DFT results

amorphous Hf0.5Zr0.5O2 on amorphous SiO2, Hf atom (bonded to 5 O at 1.96 to 2.32 Å and 1 Zr at 3.63 Å; 2.1 Å from the defect's centre; 0.9 Å into the amorphous Hf0.5Zr0.5O2 from the interface) at an O vacancy (charge 0; 2.7 Å into the amorphous Hf0.5Zr0.5O2 from the interface) in a stack
functional: HSE06
remark: one small model of the interface
intrinsic-atomic-orbital (IAO) charge of Hf (ground state): 1.39 e

amorphous HfO2 on monolayer WS2, Hf atom (bonded to 5 O at 1.92 to 2.19 Å; 2.5 Å from the defect's centre; 6.7 Å into the amorphous HfO2 from the interface) at an O vacancy (charge +2; 5.2 Å into the amorphous HfO2 from the interface) in a stack
functional: HSE06 on HSE06+D3(BJ) geometries
remark: one small model of the interface; includes a wider rearrangement of the stack
intrinsic-atomic-orbital (IAO) charge of Hf (ground state): 1.57 e